Computed values

1. hexagonal WPt5 in #189, at 6 GPa: GGA-PBEsol volume per atom 14.8 Å3/atom